interface of β-AlₓIn₁₋ₓGaO₃ (x = 0.75) with β-(AlₓGa₁₋ₓ)₂O₃ (x = 0.25), (001) orientation, at the in-plane lattice constant of β-Al₀.₅Ga₁.₅O₃ by a dielectric-dependent hybrid with spin–orbit coupling (remark: this method failed a lab check: barrier for holes) => valence-band edge of β-Al₀.₇₅In₀.₂₅GaO₃ above that of β-Al₀.₅Ga₁.₅O₃ -0.0223 eV
cubic MgO(100) deposited on trigonal CaCd₂Sb₂(101̄1) by r2SCAN+rVV10 => work of separation 0.444 J m⁻², minimum atom–atom distance between film and substrate 2.36 angstrom, interface dipole -0.886 eV
Pnma GdScO3(100) on I4mm BaSrTi2O6(100) [perovskite (110)] by r2SCAN+rVV10 => work of separation 2.83 J m⁻², minimum atom–atom distance between film and substrate 1.98 angstrom, interface dipole -0.109 eV
cubic CaS(100) deposited on monoclinic Bi₂In₄S₉(100) by r2SCAN+rVV10 => work of separation 0.359 J m⁻², minimum atom–atom distance between film and substrate 2.63 angstrom, interface dipole -1.22 eV
monoclinic As₂Se₃(010) covered by cubic MgO(100) by r2SCAN+rVV10 with HSE06 band edges => valence-band edge of MgO above that of As₂Se₃ -0.778 eV, conduction-band edge of MgO above that of As₂Se₃ 3.95 eV
Fm-3m SrS(100) on Pm-3m SrZrO3(100), fit 3 by r2SCAN+rVV10 => work of separation 0.821 J m⁻², minimum atom–atom distance between film and substrate 2.55 angstrom, interface dipole -0.232 eV
Mg2TaIr2 (I4/mmm) by r2SCAN => calculated density 12.12 g/cm³, cohesive energy per atom 5.66 eV atom⁻¹, DOS at EF 0.417 per eV per atom
Sr₂SiB₂O₇(100) (P4̄2₁m) by r2SCAN => γ_surf 0.72 J m⁻²
rhombohedral InGaZnO₄(112̄0) covered by cubic LiI(111) by r2SCAN+rVV10 with HSE06 band edges => valence-band edge of LiI above that of InGaZnO₄ 0.619 eV, conduction-band edge of LiI above that of InGaZnO₄ 2.60 eV
C2/c BiVO4(010) on R-3c LaAlO3(01-12) by r2SCAN+rVV10 => minimum atom–atom distance between film and substrate 2.09 angstrom
cubic ZrO₂(110) deposited on HfO₂(011) (Pbca) by r2SCAN+rVV10 => work of separation 2.30 J m⁻², minimum atom–atom distance between film and substrate 1.94 angstrom, interface dipole -0.607 eV
cubic ZrN(100) deposited on tetragonal V₃S(100), lattice match 2 by r2SCAN+rVV10 => work of separation 3.48 J m⁻², minimum atom–atom distance between film and substrate 1.98 angstrom, contact potential Vc -1.44 eV